Simulation summary

Mo4 Na4 O16 Pu1 (I4_1/a, tetragonal) by DFT (r2SCAN) => bulk modulus B_0 47 GPa